First-principles data

Formula & System & Theory & Remark & Result \\
\hline
W (110), bare & reaction MoF6 → MoF5* + F* at a full inhibitor layer of ethanol (bound by EtOH → C2H5O* + ½ H2; 6.7 per nm²), 1.48 nm² cell, gas at 10 Pa & transition-state theory on optB88-vdW//r²SCAN+rVV10 & not checked against measurements; from a constrained structure, not a true saddle; the adsorbed precursor is ionized, so this holds only at about one per cell; the rate leaves out the wait in a deeper state, so may be far too fast; the top may be a constrained point on the way into the layer; with estimated vibrations & log10 of the net rate per site in s⁻¹ at 250 °C, ignoring competing reactions 3.5; log10 of the net rate per site in s⁻¹ at 400 °C, ignoring competing reactions 2.6; log10 of the net rate per site in s⁻¹ at 550 °C, ignoring competing reactions 0.9 \\
bare Cu(111) & bis(ethylcyclopentadienyl)ruthenium adsorbed on a full inhibitor layer of 1,3-diisopropylimidazol-2-ylidene (bound by IiPr → IiPr*; 1.3 per nm²), 1.48 nm² cell & r²SCAN+rVV10 & - & shortest H···H distance between the molecule and an inhibitor 2.14 Å; Ru height of the precursor above the pristine layer's top heavy atom 1.8 Å; net Bader charge of the adsorbed molecule -0.02 e \\